GGA-PBEsol gives Mo substituting for Si at the coincidence interface of tetragonal MoSi2(110) with β-Si3N4(0001) (antisite areal density 1/0.53 nm⁻², 3:1 coincidence-site supercell, twisted by 29.9°, with 3.1% and 2.8% strain on Si₃N₄) (remark: the same calculation in r2SCAN missed its lab check; an idealized interface, with no sites tried inside the Si3N4; the fracture surfaces are metastable) a Rice–Wang ΔW_sep per antisite atom, antisite on the MoSi₂ fracture surface (negative = embrittling) of 0.68 eV. ωB97M-V//ωB97X-D3(BJ) gives gaseous CH2FCl (name: chlorofluoromethane) a weight of Cl-centered 3p orbitals in the vertical-ionization hole orbital of 81 %, a weight of H-centered 1s orbitals in the vertical-ionization hole orbital of 10 % and a root-mean-square radius of the orbital emptied on vertical ionisation of 1.4 angstrom. RPBE predicts that diffusion of the C_N-V_N complex in rock-salt titanium nitride (path: the lowest for long-range travel) (remark: a rival form or path lies close; not checked against measurements) has a minimum eigenvalue of ΔP_ij = P_ij(saddle) − ⟨P_ij(ground state)⟩, averaged over orientations, P being the elastic dipole tensor (positive for expansion) of -6.6 eV, a second-largest eigenvalue of the migration dipole tensor P_sad − ⟨P_gs⟩, ground state averaged over its orientations, positive sign for dilation of 5.5 eV and a largest principal value of the saddle-point elastic dipole tensor relative to the orientationally averaged ground-state dipole tensor (positive for lattice expansion) of 23.7 eV. DD-RSH-CAM gives interstitial Ta (Taᵢ) in β-gallium oxide (remark: a lower state may be missing; spin-orbit coupling matters here, and is left out; less sure for a partly filled d or f shell; an unsure finite-size correction; the host's gap may be too wide; this method missed its lab check) a (3+/5+) charge transition level above the VBM of 4.07 eV and a (3+/5+) charge transition level below the CBM of 1.67 eV. rev-vdW-DF2//PBE0-D3(BJ) predicts that the gas-phase reaction Al(CH3CH(CH2)CH3)2(CH3O) → Al(CH3CH(CH2)CH3)(CH3O) + CH3CH(CH2)CH3 (remark: not checked against measurements) has a ΔH_rxn at 298 K of 302.5 kJ/mol. HSE gives a vacancy–vacancy defect pair (VGa–VP) in cubic gallium phosphide (charge -3, spin 1/2, about Cs symmetry, nucleus: P with 4 Ga at 2.36 to 2.37 Å, 6.03 Å from the atom with the most spin, mean of 2 alike) (remark: the isotropic part lacks core polarization) a ³¹P principal hyperfine coupling constant (smallest in magnitude) of 56.9 MHz, a median-magnitude eigenvalue of A(³¹P) of 58.2 MHz and a strongest principal phosphorus-31 hyperfine coupling of 70.7 MHz. LAK on r2SCAN geometries predicts that an O atom (bonded to 2 In, 1 Ga and 1 Zn; 3.73 Å from the defect) at an O vacancy holding two H (charge 0; as two H on metals; the missing O was bonded to 3 In; nearest metals In at 2.0 Å, In at 2.2 Å, In at 2.3 Å, Ga at 3.0 Å and Zn at 3.1 Å) in amorphous In-Ga-Zn-O (In:Ga:Zn = 4:2:3) (remark: such values missed their lab check; a learned potential made the glass) has a ¹⁷O quadrupole coupling C_Q (eQV_zz/h) of -2.68 MHz. r2SCAN+rVV10 predicts that imidazole adsorbed on amorphous SiO2 with 4.1 OH per nm² (not dissociated, surface concentration 0.69E14 cm-2) (remark: one small patch, and a learned potential made the glass; the surface is metastable, as it has a lower form) has a distortion energy of the surface on adsorption of 0.24 eV, an adsorbate distortion energy of 0.01 eV, an interaction energy (E_int) of the distorted fragments, adsorbate and surface of -1.54 eV and a non-local van der Waals contribution to the adsorption energy of -0.29 eV.